formula & case & method & remark & E(adsorbed products) − E(separated reactants) [eV] \\
\hline
amorphous HfO2 with 6.7 OH per nm², carrying the product of O-H* + Ru(PhEt)(Et-chd) → O-Ru(PhEt)(Et-chd·H)* & reaction Ru(PhEt)(Et-chd·H)* + H2 → RuH(PhEt)(Et-chd·H)* + H* (with that H on an atom that held the fragment), 1.19 nm² cell & HSE06-D3(BJ)//r2SCAN+rVV10 & not checked against measurements; one patch of a glass that a learned potential made; the precursor's own reaction is doubtful & 0.83 \\